DFT results

With r²SCAN ΔSCF on r²SCAN+rVV10 geometries, we obtain for an N atom (bonded to 2 C and Mo; 3.1 Å above the adsorbate-free surface's top heavy atom; one of 2 alike) of intact adsorbed Mo(NMe2)4 on amorphous Si3N4 (NH2: 4.3 nm⁻², NH: 4.3 nm⁻²) (coverage 0.86 per nm²) (remark: not checked against measurements; one small patch, and a learned potential made the glass; the surface is metastable, as it has a lower form; partly dissociated, with a bond stretched by over 18%; a bond of the surface opens) a core-level N 1s binding-energy shift (relative to N bonded to 2 C and Mo in gaseous Mo(NMe2)4) of -0.08 eV, an initial-state part of the N 1s shift (relative to N bonded to 2 C and Mo in gaseous Mo(NMe2)4) of 0.87 eV and a final-state (screening) part of the N 1s shift (relative to N bonded to 2 C and Mo in gaseous Mo(NMe2)4) of -0.95 eV. With rev-vdW-DF2, we obtain for atomic H adsorbed on Ir(111) precovered with 1.2 (MeCp) per nm² (1.61 nm² cell) a nearest surface Ir distance from adsorbate H of 1.60 Å. With binary-encounter-Bethe (BEB) theory on Hartree-Fock orbitals with an ωB97M-V threshold, we obtain for gaseous SbCl3(NH3) (name: amminetrichloroantimony) (remark: not checked against measurements) a maximum total electron-impact ionization cross section of 16.4 Å² and an electron energy at the ionization cross section maximum of 68 eV. With a collision-limit estimate on CCSD(T)//PBE0-D3(BJ), we obtain for the gas-phase reaction HfH2 → HfH + H (remark: not checked against measurements; spin-orbit coupling is treated only roughly) an upper-limit estimate of log10(k∞ / s⁻¹) at T = 200 °C of -16.9, an upper-limit estimate of log10(k∞ / s⁻¹) at T = 300 °C of -11.2 and an upper-limit estimate of log10(k∞ / s⁻¹) at T = 400 °C of -7.2. Calculations on the reaction H* + H* → H2(g) (recombinative desorption) at the two atoms of one dimer (Si-H and Si-H) on H-covered Si(001)-2×1, with one C atom in the nearest like top site that isn't bonded to the site (2.36 nm² cell) with transition-state theory on HSE06-D3(BJ)//r²SCAN+rVV10 with a CCSD(T) cluster correction (remark: r2SCAN+rVV10 missed its lab check on barriers) yield a log10 of the rate constant in s⁻¹ at 400 °C of -7.4, a log10 of the rate constant in s⁻¹ at 600 °C of -2.6, a log10 of the rate constant in s⁻¹ at 800 °C of 0.4 and a log10 of the rate constant in s⁻¹ at 1000 °C of 2.5. With r2SCAN meta-GGA, we obtain for Ge diffusing by the vacancy mechanism in copper dialuminide (space group #140) (on Al's site, paired with a vacancy of Al, rich limits set by the pure elements or spontaneous vacancies, ignoring other compounds) (remark: this method missed its lab check; diffusion in real samples may be far faster) a Cu-rich activation energy for diffusion via equilibrium vacancies of 1.67 eV and an Al-rich activation energy for diffusion via equilibrium vacancies of 1.91 eV. With r²SCAN+rVV10, we obtain for the reaction RuCp2 → C10H9Ru* + H* (by C-H scission; RuCp2 = bis(cyclopentadienyl)ruthenium) at a full inhibitor layer of butylphosphonic acid (bound by BuPO3H2 → PC4H10O3* + ½ H2; 5.7 per nm²), less one molecule per cell, on bare Ru(0001) slab (1.57 nm² cell) (remark: not checked against measurements; the reference layer relaxed to a lower form) an adsorbed-product state energy with respect to the isolated reactants of 1.19 eV. With r²SCAN+rVV10, we obtain for Ca-doped m-Hf0.5Zr0.5O2 (P21/c), 3.12 cat% Ca, with 1.56% compensating O vacancies (clamped to the polar phase's (001) plane at -3% biaxial strain, in its own lowest orientation, one quasi-random Zr16Hf15CaO63 cell) an effective coordination number of Ca of 5.7, a mean bond distance of Ca to its bonded neighbours of 2.243 Å, an effective coordination number of Hf of 6.5, a mean bond distance of Hf to its bonded neighbours of 2.098 Å, an effective coordination number of Zr of 6.5 and a mean bond distance of Zr to its bonded neighbours of 2.110 Å.